Simulation summary

Br7 Te1 Y3 (Cm) | r2SCAN+rVV10 | E_hull 31 meV per atom | cohesion energy 4.39 eV/atom | volumetric mass density 4.16 g cm⁻³ | formation energy with SOC -2.028 eV/atom
Mg13 Rh1 (C2/m) | r²SCAN | real part of the dielectric constant at a wavelength of 633 nm -26 | imaginary relative permittivity (2nk) at 633 nm 21
TiNbCu2Ge4 (P4mm) | r²SCAN | C11 244 GPa | C12 101 GPa | C13 92.0 GPa | C33 210 GPa | C44 100 GPa | C66 115 GPa
Fe1 Hf1 O6 Tl2 (R3) | r2SCAN+U | main component V_zz of the EFG tensor at Fe 1.73 ×10²¹ V/m² | asymmetry parameter η of the Fe EFG tensor 0.00 | main component V_zz of the EFG tensor at Hf -1.12 ×10²¹ V/m² | asymmetry parameter η of the Hf EFG tensor 0.00 | modulus of the hafnium nuclear quadrupole coupling e²Qq/h 91.2 MHz | frequency of the uppermost Hf NQR line 19.5 MHz
As2 Ca4 S1 (I-42d) | r2SCAN shifted to the HSE06 gap | long-wavelength index of refraction 2.67 | electronic contribution to the dielectric constant 7.13 | real refractive index (589 nm) 3.03 | long-wavelength birefringence 0.046 | birefringence at 589 nm 0.089 | direct-transition absorption onset at α = 1 × 10⁴ cm⁻¹ 2.50 eV
Al2 Au2 Mg1 Sc1 (P-3m1) | r²SCAN | spectral extent of optical hyperbolicity 0.00 eV | average interband dielectric loss factor ε″ over the 800–2500 nm band 22
Ga3 Mg2 Zn2 (C2/m) | r²SCAN | nearest-neighbour Zn–Zn distance 2.43 Å | minimum Zn–Ga interatomic distance 2.53 Å | minimum Mg–Zn interatomic distance 2.78 Å
Mo1 Ni1 V1 (P4/nmm) | r²SCAN | Fermi-level density of states 0.70 per eV per atom